Calculated properties

With DFT-LDA, we obtain for Zr2VCN in C2 a ΔH_f of -1.08 eV/atom.
Calculations on intermetallic Rh2Al3 in I4/mmm with GGA-PBEsol yield a ρλ along the c-axis of 31.30 10⁻¹⁶ Ω m².
With PET-MAD-S 1.6 (machine-learned potential), we obtain for MgTe in F-43m (+2% uniaxial strain along [001], other dimensions held) a strain energy per atom of 1.951 meV atom⁻¹ and a uniaxial normal stress (compression negative) of 0.876 GPa.
With GGA-PBEsol, we obtain for SrAgSi3 in I4mm (+2.4% biaxial strain in the (110) plane, other dimensions held) a minimum optical phonon frequency ω_min at the Γ point (imaginary modes negative) of 93.03 1/cm.
With r2SCAN+D3(BJ)-ATM, we obtain for Mg2TeO5 in Cmcm a ΔH_f of -2.11 eV/atom.
Calculations on Ti2WPd in P4/mmm with DFT-LDA yield an average DOS within approximately ±0.2 eV of the Fermi level of 0.681 states/eV per atom and a mean Fermi speed of 3.624 10⁵ m/s.
Calculations on CdCl2-type NiO2 with HSE06+D3 yield a lattice constant a of 2.761 Å, a lattice parameter c of 13.72 Å, a D_calc of 4.985 g/cm³ and an average distance from each atom to its closest neighbor of 1.846 Å.
With GAM, we obtain for Sc4PdNi2Cu in R-3m (-0.5% biaxial strain in the (10-10) plane) an atomic volume of 17.4 A^3/atom.